| Compound | Symmetry | System | Theory | Remark | Result |
|---|---|---|---|---|---|
| Mg₄CuZn | - | (100)-cut slab, thickness ≈ 13 Å, Ca substituted for the outermost Mg | DFT-r2SCAN | - | work function 2.9 eV |
| Mg₂CuAlSe₄ | I-42m | bismuth incorporated on the magnesium sublattice (BiMg), 1 out of 8 | DFT-r2SCAN | - | lattice constant a 5.777 Å; lattice constant c 11.74 Å; mean distance from the doped site to its 4 nearest neighbours 2.895 Å; change in volume per atom 2.687 % |
| Rh2CuAl | Fm-3m | Zn substituting for Cu, 1 in 8 | DFT-r2SCAN | - | lattice constant a 5.923 Å; mean distance from the doped site to its 8 nearest neighbours 2.568 Å; change in volume per atom 0.234 % |
| Co₃CuAl | P2/m | - | DFT-PBEsol | - | volume 11 Å³ per atom |
| NiAuSn8Sb10 | Cmmm | - | vdW-DF2 | - | density of states within about 0.4 eV of the Fermi level 0.564 states/eV per atom |
| K2CdSiTe4 | I-42m | (100) surface, 12.7 Å film | revTPSS | - | electron affinity 3.8 eV |
| BaMg₅Al₂ | Immm | strontium incorporated on the barium sublattice (SrBa), x_Sr = 25% | DFT-r2SCAN | - | lattice constant a 4.577 Å; lattice constant b 8.325 Å; lattice constant c 10.92 Å; mean distance from the doped site to its 4 nearest neighbours 3.506 Å; change in volume per atom -0.931 % |
| Ti₇VC₂N₆ | P1 | - | HSE12s | - | density of states within about 0.4 eV of the Fermi level 0.326 states/eV per atom |
| MgZrO3 | R-3 | - | MACE-MPA-0 (machine-learned potential) | - | volume 12 Å³ per atom |
| TiGaAl | I4₁/amd | (001) face, slab thickness = 18.0 Å | DFT-r2SCAN | - | surface energy 1.7 J/m² |
| CdS | R3m | (11-20) face, slab thickness = 4.1 Å | DFT-r2SCAN | - | surface energy 0.4 J/m² |
| CsTlO₂ | R-3m | (11-20) face, slab thickness = 5.3 Å | MVS | - | calculated band gap 2.4 eV |
| Co₂Pd₂Ni | R3m | (11-20) face, slab thickness = 3.9 Å | DFT-r2SCAN | doubtful: it includes the strain energy of another functional's geometry | surface energy 1.9 J/m² |
| Fr₂HgF₂Cl₂ | I4/mmm | (100) face, slab thickness = 7.4 Å | DFT-HSE06 | - | surface energy 0.2 J/m² |
| YPd₄Al₃ | R-3m | gallium incorporated on the aluminum sublattice (GaAl) (7-fold site), 1 out of 12 | N12 | - | density of states within about 0.4 eV of the Fermi level 0.447 states/eV per atom |
| Cu₃AsS₄ | P-43m | indium incorporated on the copper sublattice (InCu), 1 out of 12 | DFT-HSE06 | - | density of states within about 0.4 eV of the Fermi level 0.175 states/eV per atom |